Simulation summary

With MACE-MPA-0 (machine-learned potential), we obtain for CoHfSi in I4/mmm, No. 139 a formation energy of -0.8 eV atom⁻¹.
Calculations on Cd_Ga (site 1 of 4) in ordered Ga₀.₈Al₀.₂P₀.₆As₀.₄ in R3m, No. 160 (1 of 16 replaced) with SCAN+rVV10 (remark: doubtful: the moment doesn't fit the electron count, so bands are partly filled on this k-mesh) yield a calculated largest energy gap near the Fermi level of 0.905 eV and a calculated electronic gap between occupied and empty levels of 0.000 eV.